Calculated properties

the aqueous reaction H3PO4 + Si(OH)2(CF3)(OSiH3) → Si(OH)2(CF3)(OP(O)(OH)2) + SiH3(OH), undissociated molecules at 1 mol/L in pure water, no explicit solvent by ωB97M-V/SMD//B3LYP-D4 (remark: checked against only a few measurements) → Gibbs free energy of reaction at 25 °C 19.3 kJ mol⁻¹, electronic reaction energy 13.5 kJ mol⁻¹
niobium trialuminide (I4/mmm), Re_Al, energetically preferred site among the inequivalent ones by RPBE on r2SCAN geometries (remark: not checked against measurements) → solution energy of Re relative to bulk Re and bulk Al 1.98 eV
restructured C54 TiSi2(001) with 11.5 S nm⁻² adsorbed on the initially bare surface, removal of one surface atom as Ti(g), A = 1.57 nm² per surface cell by r2SCAN+rVV10 (remark: not checked against measurements; a rebuilt layer, which a real surface needn't reach; an upper bound) → ΔE_rem (minimum over sites found, any ligands supplied by the surface) 7.18 eV
adsorbed CHCHCHCHCCH on Cu(111) by r2SCAN+rVV10//rev-vdW-DF2 (remark: the same calculation in rev-vdW-DF2 missed its lab check) → formation energy with CH4(g) and H2(g) as reference states 8.86 eV
HfO2 (Pca21), F on O's site next to Sr on Hf's site, in its lowest form at each charge by DFT-HSE06 (remark: not checked against measurements) → lowest principal value of the defect elastic dipole, q = -1, Fermi energy at the valence-band maximum (expansion positive) 14.3 eV, intermediate principal component of the defect elastic dipole in charge state -1, Fermi energy at the valence-band maximum, positive for a defect that expands the host 17.0 eV, P_1 in the -1 charge state for E_F = E_v (elastic dipole principal values ordered P_1 ≥ P_2 ≥ P_3, positive for dilatation of the crystal) 24.2 eV
ZrS2-supported HfSSe layer (Se-Hf-S upward) in AbC AcB registry, site order bottom to top, uppercase = anion, coherently strained layers by DFT (LDA) (remark: not checked against measurements) → d_int (distance between the layers' facing atomic planes) 2.903 Å, potential step ΔV (upper minus lower vacuum) 165.5 mV, interlayer shear mode (SM) frequency for rigid layers 15.7 1/cm, interlayer breathing mode of rigid layers 37.8 1/cm
dissociative electron attachment to gas-phase Cr(CO)4(PF3) forming PF3⁻ and Cr(CO)4 by B2GP-PLYP-D3(BJ)//ωB97X-D3(BJ) (remark: not checked against measurements) → 0 K thermochemical limit for the reaction 2.11 eV
cubic zinc-blende AlN with 12.5% of the cations substituted by Sr and 12.5% by Sn, unstressed, disorder represented by a single Al36Sr6Sn6N48 quasirandom cell by DFT-PBEsol (remark: not checked against measurements) → energy above the wurtzite phase 37.4 meV per formula unit
Ga_Si substitutional defect near the Si3N4/Al0.25Ga0.75N interface, polar-face model, 2.8 Å into the amorphous Si3N4 from interface 2, the N face, (000-1), of Al0.25Ga0.75N against Si3N4, at a site bonded to 4 N by TASK (remark: one site in one model; one charge is only metastable; the glass itself may hold the carrier; not converged with the cell's size; the same calculation in HSE06 missed its lab check) → trap energy E_T − E_V for the -1/-3 transition, with respect to the Al0.25Ga0.75N valence band 4.43 eV
4H-carborundum, N_C–Sc_Si center, 4H polytype, charge 0, on the C site with 4 Si at 1.88 to 1.90 Å and the Si site with 4 C at 1.88 to 1.89 Å, atom: C with 3 Si at 1.83 Å and 1 Sc at 2.10 Å, 2.1 Å from the defect by r2SCAN ΔSCF (remark: such values missed their lab check) → C 1s BE shift referenced to the same crystallographic site in the pristine host -0.99 eV, ΔE_B(C 1s) relative to the perfect-crystal C site average -1.02 eV, initial-state C 1s binding-energy shift with respect to the corresponding site in the pristine crystal -0.93 eV, ΔE_B(C 1s) due to final-state effects (vs. the same site in the pristine host) -0.06 eV
Ni-site Ti at the commensurate NiAl(110)/TaN(0001) heterointerface, with TaN in the WC structure type and Ta-terminated, one impurity atom per 1.51 nm², near-coincidence match of 13:20 surface cells, in-plane rotation 16.1°, misfit accommodated by straining TaN 1.5% and -0.6% by RPBE (remark: the same calculation in r2SCAN missed its lab check; an idealized interface, with no sites tried inside the TaN; the conductor would break within itself first) → ΔW_sep per solute atom (Rice-Wang), solute on the NiAl fracture surface, negative for embrittlement 0.30 eV
*CoH(PF3)3 → *Co(PF3)3 + *H over Co(0001) by optB88-vdW//rev-vdW-DF2 (remark: the same calculation in rev-vdW-DF2 missed its lab check) → intrinsic activation energy of the surface step, from the adsorbed reactant 0.22 eV